DFT results

Compound; Functional; Remark; Result
P31c Si3N4(10-10) on Fm-3m Al(110), which rearranged; r2SCAN+rVV10; this method missed its lab check; film's static dielectric constant along the surface normal 7.84
TaSi2–Si(100) interface, with interfacial Er; r2SCAN with HSE06 band edges; "this method failed its lab check; 4f levels left out"; "n-type Schottky barrier height 0.47 eV; p-type Schottky barrier height 0.65 eV"